Computed values

formula & symmetry & functional & remark & mixing energy relative to ZrAu$_2$Al and ZrPd$_2$Al in the Fm-3m structure [meV per atom] \\
\hline
ZrPdAuAl & Imm2, no. 44 & GGA-PBEsol & doubtful: the cell and its end members may not have kept one structure & -3.723 \\
Zr$_3$PdAu$_5$Al$_3$ & Imm2, no. 44 & PET-OMAD-S (machine-learned potential) & doubtful: the cell and its end members may not have kept one structure & -4.047 \\
Zr$_3$Pd$_5$AuAl$_3$ & Imm2, no. 44 & GGA-PBEsol & doubtful: the cell and its end members may not have kept one structure & -0.422 \\